rosiaite-type lead metaantimonate, +0.8% (10-10) biaxial strain | r2SCAN+rVV10+SOC | conduction-band effective mass: 0.41 m_0
InAlO3 (R3c, No. 161), -0.5% (11-20) biaxial strain | PBEsol | conduction-band effective mass: 0.29 m_0
In3GaAl2N6 (Cm, No. 8), +1% (100) biaxial strain | PBE+D3 | conduction-band effective mass: 0.12 m_0
Ba2TiSnO6 (Amm2, No. 38), +2.4% [001] uniaxial strain | PBEsol+U | conduction-band effective mass: 0.36 m_0
LuScTa2O8 (P2, No. 3), -1.5% (001) biaxial strain | PBE (remark: doubtful) | conduction-band effective mass: 1.91 m_0
YLaSiGeO7 (P1), +2.4% biaxial strain in the (010) plane | PBE | conduction-band effective mass: 0.50 m_0
BaSnF6 (R-3) | mBJ | conduction-band effective mass: 0.95 m_0
YSc2N3 (Cmcm, No. 63), -2.25% [010] uniaxial strain | PBE | conduction-band effective mass: 0.37 m_0
AlB5N6 (Amm2, No. 38), at 3 GPa | rev-vdW-DF2 | conduction-band effective mass: 0.52 m_0
cadmium cobaltite (Pmmn, No. 59) | PBE (remark: doubtful) | conduction-band effective mass: 0.62 m_0
InAl2P3 (P3m1, No. 156), -3.6% (0001) biaxial strain | r²SCAN | conduction-band effective mass: 0.33 m_0
SiO2 (Pna21), +3.6% uniaxial strain along [001] | PBE+D3(BJ) | conduction-band effective mass: 0.54 m_0; vs measured: SiO2 (amorphous): electron mass 0.5 m_e (film, tunnelling effective mass, thermally grown thin oxide, Fowler-Nordheim tunnelling)
YLaAl2O6 (R3, No. 146), at the lattice parameters of YLuAl2O6 | r²SCAN | conduction-band effective mass: 1.02 m_0
HfPtS2Se2 (Pm, No. 6) | LDA (VWN) | conduction-band effective mass: 0.50 m_0
beta-GaAlO3 (C2/m, No. 12), +1.5% [010] uniaxial strain | PBE | conduction-band effective mass: 0.30 m_0
SnGeSi2O8 (Immm) | LAK | conduction-band effective mass: 0.33 m_0
ellisite (Tl3AsS3) (R3m, No. 160) | PBE | conduction-band effective mass: 0.42 m_0
LuYSc2O6 (P4/mmm, No. 123) | PBE | conduction-band effective mass: 0.54 m_0
Mo2Se3Te (P3m1), -1% uniaxial strain along [11-20] | vdW-DF-C09 (remark: doubtful) | conduction-band effective mass: 0.56 m_0
MgSnO2 (P4mm, No. 99) | LDA | conduction-band effective mass: 0.55 m_0
LuYAl2O6 (Imm2, No. 44) | r2SCAN+D3(BJ) | conduction-band effective mass: 0.79 m_0
Sr2ZrHfO6 (Amm2, No. 38) | LDA | conduction-band effective mass: 0.65 m_0
InScO3 (R3c, No. 161) | PBE | conduction-band effective mass: 0.40 m_0
zirconium titanate (P2_1, No. 4) | PBEsol (remark: doubtful) | conduction-band effective mass: 3.94 m_0
orthorhombic iron(II) disulfide, +1.5% (001) biaxial strain | r²SCAN | conduction-band effective mass: 1.58 m_0
cubic perovskite YAlO3 (Pm-3m) | WC | conduction-band effective mass: 0.46 m_0
ScIn2GaO6 (R3, No. 146), +2% (0001) biaxial strain | PBE | conduction-band effective mass: 0.25 m_0
Al3GaAs4 (P-43m, No. 215), +3% (111) biaxial strain | PBEsol+D3(BJ) (remark: doubtful) | conduction-band effective mass: 0.13 m_0
aluminum nitride, two-dimensional crystal | PBEsol | conduction-band effective mass: 0.49 m_0
titanium dioxide (P3_121, No. 152), -0.5% [11-20] uniaxial strain | r²SCAN | conduction-band effective mass: 1.21 m_0; vs measured: unstrained TiO2 (anatase, I41/amd): electron mass 1 m_e (single crystal)
CaZn3O4 (I-42m) | GLLB-SC | conduction-band effective mass: 0.34 m_0
Sn4S7Se (R3m), -1.6% biaxial strain in the (10-10) plane | LDA | conduction-band effective mass: 0.36 m_0